We ran r2SCAN+rVV10 on one NO molecule in amorphous As2Se3 (at one cell's bottleneck, centred 1.83 Å from the nearest atom of the undisturbed glass, closest contact N to Se 2.56 Å) (remark: a learned potential made the glass; the search can miss sites where the gas takes an electron or reacts; a lower path may be missing) and found that its diffusion jump length λ is 5.2 angstrom, its maximum net host-atom displacement Δr_max for the jump is 0.5 angstrom, its migration energy E_m for that individual jump from its shallower side, computed with coarser settings is 0.19 eV and its E_m of that single hop from its lower-energy site (coarser settings) is 0.67 eV.
When the band of the umbrella of CH3 bonded to Ga and Mo (one mode per cell) at the reacting site after the step GaMe3 → GaMe2* + Me* on bare Mo(110) (1.1 nm² cell) is calculated with r2SCAN+rVV10 (remark: not checked against measurements; the product may have lower forms), the integrated IR absorption intensity per cell, polarised along the surface normal is 0.2 km/mol.
We ran PBEsol on cleavage on the (01-12) plane of Co (cobalt) in P6_3/mmc (cut across the 0.97 Å interlayer gap) and found that its normal traction T_n at rigid opening δ = 1.4 Å is 23.2 GPa, its normal traction T_n at rigid opening δ = 1.9 Å is 13.8 GPa, its normal traction T_n at rigid opening δ = 2.6 Å is 5.83 GPa and its normal traction T_n at rigid opening δ = 3.6 Å is 1.22 GPa.
We ran LAK on r2SCAN geometries on a Zn atom (bonded to 3 O; to 4 O without the defect; 2.50 Å from the defect) at an O vacancy with one H 4.2 Å away (charge -1; as H on metal; the missing O was bonded to 2 In and 2 Zn; the metals nearest to the vacant site are In at 1.6 Å, Zn at 2.0 Å, Zn at 2.5 Å, In at 3.1 Å and Zn at 3.3 Å) in amorphous indium-zinc oxide (1:2 In:Zn) (remark: such values missed their lab check; a learned potential made the glass; it may ionize in a larger cell; metals trap two of the electrons, and in HSE06 such forms are almost never as stable as charge +1) and found that its ⁶⁷Zn NMR quadrupolar coupling parameter C_Q is 41.3 MHz.